Computed values

At the HSE06 level, Zn on Si's site in 4H-SiC (P63mc) (4H polytype, charge +1, spin 3/2, on the hexagonal site of Si, about C3v symmetry, nucleus: C with 4 Si at 1.88 to 1.89 Å, 2.95 Å from the atom with the most spin, mean of 3 alike) shows an isotropic ¹³C hyperfine coupling constant of 3.19 MHz, an anisotropic ¹³C HFC A$_{aniso}$ (A∥ = A$_{iso}$ + 2A_aniso) of 1.76 MHz, an atomic spin population (Voronoi partitioning) of 0.047 electrons, an atomic s spin population ρ$_{s}$ (PAW sphere) of 0.002 electrons and a p contribution to the site's PAW-sphere spin magnetisation of 0.028 electrons.
According to DD-PBE0 on HSE06 geometries, an O substitutional in diamond (carbon) (charge -1, spin 1/2, about Cs symmetry, nucleus: C with 4 C at 1.53 to 1.55 Å, 2.32 Å from the atom with the most spin, mean of 2 alike) has an isotropic ¹³C hyperfine coupling constant of 37.3 MHz, an anisotropic ¹³C HFC A$_{aniso}$ (A∥ = A$_{iso}$ + 2A_aniso) of 3.39 MHz and an atomic spin population (Voronoi partitioning) of 0.030 electrons.
At the DD-PBE0 on HSE06 geometries level, a C dopant on an O site in alpha-quartz silica (P3$_{2}$21, No. 154) (charge +1, spin 1/2, about C1 symmetry, nucleus: C with 1 O at 1.38 Å and 2 Si at 1.84 to 1.85 Å, part of the defect and with the most spin) (remark: this charge is never the stable one) shows an isotropic ¹³C hyperfine coupling constant of 126 MHz, an anisotropic ¹³C HFC A$_{aniso}$ (A∥ = A$_{iso}$ + 2A_aniso) of 69.0 MHz and an atomic spin population (Voronoi partitioning) of 0.747 electrons.
According to HSE06, a defect pair of a C dopant on a Si site and a C dopant on a Si site in beta-silicon nitride (P6$_{3}$/m, No. 176) (charge -1, spin 1/2, about C1 symmetry, nucleus: C with 3 N at 1.29 to 1.47 Å, part of the defect, 3.67 Å from the atom with the most spin) (remark: this charge is never the stable one) has an isotropic ¹³C hyperfine coupling constant of 3.98 MHz, an anisotropic ¹³C HFC A$_{aniso}$ (A∥ = A$_{iso}$ + 2A_aniso) of 3.26 MHz, an atomic spin population (Voronoi partitioning) of 0.027 electrons, an atomic s spin population ρ$_{s}$ (PAW sphere) of 0.001 electrons and a p contribution to the site's PAW-sphere spin magnetisation of 0.018 electrons.
At the DD-PBE0 on HSE06 geometries level, a defect pair of a C interstitial defect and an In substitutional in c-silicon (charge 0, spin 1/2, about Cs symmetry, nucleus: C with 3 Si at 1.80 to 1.83 Å, part of the defect and with the most spin) (remark: sensitive to the k-mesh; rough, as it's sensitive to the k-mesh) shows an isotropic ¹³C hyperfine coupling constant of 40.8 MHz and an anisotropic ¹³C HFC A$_{aniso}$ (A∥ = A$_{iso}$ + 2A_aniso) of 41.6 MHz.